Computed values

Ru3Ni2 (P-3m1) was studied in MACE-MPA-0 (machine-learned potential), where its elastic constant C11 equals 204.6 GPa, its elastic constant C12 equals 297.6 GPa, its elastic constant C13 equals 121.2 GPa, its elastic constant C33 equals 369.4 GPa and its elastic constant C44 equals 14.55 GPa.
TlTaO4 (Cmc21) ((001)-plane biaxial strain: +0.8%) was studied in GGA-PBE, where its energy relative to the unstrained cell equals 1.286 meV/atom and its mean in-plane stress, positive in tension equals 1.982 GPa.